| compound | symmetry | theory | result |
|---|---|---|---|
| Mg1 O2 Ti1 | P6_3/mmc, hexagonal | hybrid DFT (HSE06) | calculated band gap 1.76 eV |
| Fe3GaO6 | Ima2 | r²SCAN+U | net moment 1.00 μB/atom |
| CuZnVO4 | R3 | r²SCAN+U+rVV10 | net moment 0.00 μB/atom |
| Au3IrOF4 | Cmmm | DFT (r2SCAN) | volume 18.6 Å³/atom |